InO + O⁻ channel of DEA to gaseous InO₂
functional: PBE0-D3(BJ)//ωB97X-D3(BJ)
remark: not checked against measurements
thermodynamic energy threshold E_thr at 0 K: 0.95 eV

the gas-phase dissociative electron attachment e⁻ + SiF2(NEtMe) → SiF2⁻ + NEtMe
functional: ωB97M-V//ωB97X-D3(BJ)
remark: not checked against measurements
thermodynamic energy threshold E_thr at 0 K: 1.62 eV

gas-phase dissociative electron attachment e⁻ + CoMe(CO)3 → Co(CO)3⁻ + CH3
functional: PBE0-D3(BJ)//ωB97X-D3(BJ)
remark: not checked against measurements; the double hybrid and the other functionals disagree; a ground state's spin is unsure
thermodynamic energy threshold E_thr at 0 K: 0.03 eV

gas-phase MnBr(CO)₄⁺ production via e⁻ + MnBr(CO)₅ → MnBr(CO)₄⁺ + CO + 2e⁻
functional: PBE0-D3(BJ)//ωB97X-D3(BJ)
remark: not checked against measurements
thermodynamic energy threshold E_thr at 0 K: 9.18 eV